Simulation summary

Compound; Space group; Case; Functional; Calculated band gap [eV]
CsErS2; R-3m; -1.2% biaxial strain parallel to (0001); HSE; 3.0
MgNi2Zn3; P6/mmm; in the unit cell of MgPd2Zn3; r²SCAN; 0.0